Computed values

formula  space group  system  theory  V/N [Å³/atom]
ordered Sn0.25Ge0.75  P63mc  +1% isotropic strain within the (0001) plane  GFN1-xTB (tight binding)  26.5
ZrTa2C3  P21/m  +1% strain applied along the [001] axis  SevenNet-0 (machine-learned potential)  11.8
LiCo2GaO4  C2/m  -  PET-OMAD-S (machine-learned potential)  9.7
ordered Cd0.25Hg0.25Zn0.5Se  P3m1  10% unlike-species pairs, P3m1 ordering  Stillinger-Weber (force field)  25.2
CuPt-ordered GaP0.5As0.5  -  -  GFN1-xTB (tight binding)  23.2
Ga2NAs  P3m1  -  r²SCAN  16.7
HfTi3Si4  Pmmm  -  PBEsol  14.8
ordered In0.4Ga0.6P  R3m  -0.75% isotropic strain within the (0001) plane  PBEsol  22.0
SnZnO2  P4mm  at 1 GPa  PBE+D3(BJ)  16.4
ordered In0.25Ga0.75P0.25As0.75  Pm  -2.25% strain applied along the [010] axis  PBEsol  23.1
ordered Al2.5In0.5N2As  Cm  +1.2% strain applied along the [001] axis  PET-MAD-S 1.6 (machine-learned potential)  14.7
AlAg2Ni  Pmm2  pressurized to 12 GPa  EAM (force field)  14.4